Calculated properties

rev-vdW-DF2 predicts that Sc_Ni in NiAl(110) (Al/Ni-terminated, site depth 0.2 Å) (off-site relaxation of Sc) (remark: this method missed its lab check on pure metals) has a Sc-on-Ni substitutional formation energy E_form with chemical potentials from the elemental solids (Ni ferromagnetic) of 0.40 eV and an energy of segregation from the corresponding site 4.2 Å deep to this site (negative if favorable) of -1.48 eV.
RPBE on rescaled rev-vdW-DF2 geometries predicts that N_Si in NiSi(111) (Ni/Si-terminated, site depth 0.3 Å) (off-site relaxation of N, indices for a cell with b < a < c) (remark: the same calculation in rev-vdW-DF2 missed its lab check on pure metals) has a substitution energy of N for Si (N referenced to gas-phase NH₃ minus 3/2 H₂, Si to solid Si) of 1.93 eV and an energy of segregation from the corresponding site 4.9 Å deep to this site (negative if favorable) of -2.17 eV.
r2SCAN+rVV10 on rescaled rev-vdW-DF2 geometries predicts that substitutional Ti at the Ni site 3.8 Å below the Si-terminated NiSi₂(111) surface (remark: the same calculation in rev-vdW-DF2 missed its lab check on pure metals; a whole plane shifted sideways, so it may depend on the slab's size) has a Ti-on-Ni substitutional formation energy E_form with chemical potentials from the elemental solids (Ni ferromagnetic) of 2.28 eV.
r2SCAN+rVV10 on rescaled rev-vdW-DF2 geometries predicts that F in place of one Al atom in the top plane of the Al-terminated Al3Ti(110) surface (F relaxes off the site) (remark: the same calculation in rev-vdW-DF2 missed its lab check on pure metals) has an E_sub (F from HF(g) − ½H₂(g), Al to Al(s)) of -0.59 eV and an energy of segregation from the corresponding site 5.4 Å deep to this site (negative if favorable) of -2.83 eV.
RPBE on rescaled rev-vdW-DF2 geometries predicts that As in place of one Mo atom in the top plane of the stepped Mo(321) surface (remark: the same calculation in rev-vdW-DF2 missed its lab check on pure metals) has a substitution energy of As for Mo (As referenced to gas-phase AsH₃ minus 3/2 H₂, Mo to solid Mo) of -2.76 eV and an energy of segregation from the corresponding site 4.0 Å deep to this site (negative if favorable) of -2.96 eV.
r2SCAN+rVV10 on rescaled rev-vdW-DF2 geometries predicts that F in place of one Si atom 0.5 Å below the Si/Ti-terminated C54-TiSi2(131) surface (axes a < b < c) (remark: the same calculation in rev-vdW-DF2 missed its lab check on pure metals; metastable, as the impurity lies over 1 eV lower away from the site) has an E_sub (F from HF(g) − ½H₂(g), Si to Si(s)) of 0.56 eV and an energy of segregation from the corresponding site 4.6 Å deep to this site (negative if favorable) of -1.28 eV.
rev-vdW-DF2 gives a single In_Al defect in the first atomic layer of Al₃Sc(111) (Al/Sc termination) (remark: this method missed its lab check on pure metals) a substitution energy of In for Al (In referenced to gas-phase InH₃ minus 3/2 H₂, Al to solid Al) of -2.29 eV and an energy of segregation from the corresponding site 4.9 Å deep to this site (negative if favorable) of -0.59 eV.
BEEF-vdW on rescaled rev-vdW-DF2 geometries gives Ge_Si in CoSi(100) (Co/Si-terminated, site depth 3.0 Å) (remark: the same calculation in rev-vdW-DF2 missed its lab check on pure metals; the clean slab may be magnetic) an energy to replace one silicon atom with germanium using the elemental solids as reservoirs of 1.02 eV.
r2SCAN+rVV10 on rescaled rev-vdW-DF2 geometries gives Ag in place of one Ta atom 0.8 Å below the Si-terminated TaSi2(10-12) surface (remark: the same calculation in rev-vdW-DF2 missed its lab check on pure metals) an energy to replace one tantalum atom with silver using the elemental solids as reservoirs of 2.09 eV and an energy of segregation from the corresponding site 4.2 Å deep to this site (negative if favorable) of -1.98 eV.
BEEF-vdW on rescaled rev-vdW-DF2 geometries gives Pt in place of one Si atom in the top plane of the Si-terminated Mo3Si(110) surface (remark: the same calculation in rev-vdW-DF2 missed its lab check on pure metals) an energy to replace one silicon atom with platinum using the elemental solids as reservoirs of 1.02 eV and an energy of segregation from the corresponding site 3.2 Å deep to this site (negative if favorable) of 0.12 eV.
RPBE on r2SCAN geometries predicts that an Sn atom occupying an Ta site in amorphous Ta₃₆Si₁₄N₅₀ (site-averaged) (remark: not checked against measurements; a learned potential made the glass; the glass settled further at some sites; only 1 site gave a value) has a ΔE_sub, reference: bulk Sn, bulk Ta of 3.07 eV.
RPBE on rescaled rev-vdW-DF2 geometries gives substitutional I at the Ru site 4.2 Å below the Ru/Si-terminated (110) surface of CsCl-type RuSi (remark: the same calculation in rev-vdW-DF2 missed its lab check on pure metals) an E_sub (I from HI(g) − ½H₂(g), Ru to Ru(s)) of 7.89 eV.